First-principles data

HSE06//r²SCAN+rVV10 gives the reaction 1/2 Cl2(g) → Cl(surface) on initially bare Si(111), with adatoms and rest atoms (2×2), after adsorbing 2.6 Cl per nm² (1.53 nm² cell) (remark: r2SCAN+rVV10 missed its lab check on metals; a rebuilt layer, which a real surface needn't reach) a ΔE_r averaged over coverage from 0 to this value of -2.78 eV and an average reaction energy from 1.3 per nm² to this coverage of -2.93 eV.
B2GP-PLYP-D3(BJ)//ωB97X-D3(BJ) predicts that the gas-phase dissociative electron attachment e⁻ + BMe2(acac) → BMe(acac)⁻ + CH3 (acac: acetylacetonato) (remark: not checked against measurements) has a thermodynamic energy threshold E_thr at 0 K of 2.28 eV.
PBE0-D3(BJ) on r²SCAN+rVV10 geometries gives the reaction Si-O + HBr → Si-Br + H-O of one molecule with one Si-O bond in Si₄O₅N₂ in non-crystalline form (attack at Si bearing 3 O and 1 N, leaving O 2-fold coordinated by Si with a 94° bond angle, one 1.64 Å bond chosen for low TS and product energies) (remark: not checked against measurements; a learned potential made the glass) a ΔE(free molecule + empty glass → pre-reaction complex) of -0.46 eV.
PBEsol predicts that the band of the N-H stretch of hydrogen-bonded NH2 bonded to Hf and Si (one mode per cell) at the reacting site before the step N-HfCl3* + N2H4 → N-HfCl2(NHNH2)* + HCl (earlier: HfCl4 binds at N-H and loses Cl as HCl) on β-Si₃N₄(0001) (NH₂: 6.0 nm⁻², NH: 6.0 nm⁻²) (in-plane cell area of 1.5 nm²) (remark: not checked against measurements; rough, from few k-points) has an IR band intensity per simulation cell (sum over both field directions parallel to the surface) of 170 km/mol.
r²SCAN+rVV10 predicts that one triplet O2 molecule in CaMgSi₂O₆ in non-crystalline form (at one cell's bottleneck, in a ring of 1 Ca, 5 Si and 6 O atoms, centred 1.24 Å from the nearest atom of the undisturbed glass, closest contact O to Ca 2.34 Å, at the transition state) (remark: a learned potential made the glass; bonds of the glass change; the search can miss sites where the gas takes an electron or reacts; a lower path may be missing) has a harmonic wavenumber ν̃ of the highest-frequency guest mode in a rigid glass matrix of 1490 cm⁻¹, a 2nd highest harmonic vibrational wavenumber of the guest in the rigid glass of 350 cm⁻¹, a 3rd highest harmonic frequency from the guest-only partial Hessian of 350 cm⁻¹, a harmonic wavenumber ν̃ of the 4th highest guest mode in a rigid glass matrix of 290 cm⁻¹ and a harmonic wavenumber ν̃ of the 5th highest guest mode in a rigid glass matrix of 240 cm⁻¹.
PBEsol on HSE06 geometries gives the sulfur-nitrogen pair (S_C–Nᵢ) in 4H-silicon carbide (4H polytype, charge 0, spin 1/2, on the hexagonal site of C, about C1 symmetry, nucleus: Si with 4 C at 1.88 to 1.89 Å and 1 Si at 2.63 Å, 2.63 Å from the atom with the most spin) (remark: this charge is never the stable one) a net unpaired spin inside the atomic Voronoi polyhedron of 0.050 electrons.
HSE06 on r²SCAN geometries predicts that an In atom (bonded to 6 O at 2.06 to 2.61 Å) in non-crystalline In-Zn oxide of metal composition In:Zn = 5:1 (quenched sample no. 5, free of defects) (remark: such values missed their lab check, which had only other elements; a learned potential made the glass) has a ¹¹⁵In nuclear quadrupole coupling constant (C_Q) of 350 MHz.
PBEsol on HSE06 geometries predicts that rhodium in an interstitial position (Rhᵢ) in sapphire (alumina) (charge +2, spin 1/2, about Ci symmetry, nucleus: Al with 6 O at 1.80 to 2.09 Å and 1 Rh at 2.27 Å, 2.27 Å from the atom with the most spin, mean of 2 alike) (remark: the isotropic part lacks core polarization) has a ²⁷Al isotropic hyperfine coupling constant of -8.63 MHz and an axial part b of the aluminum-27 hyperfine interaction (A∥ = A_iso + 2b) of 0.80 MHz.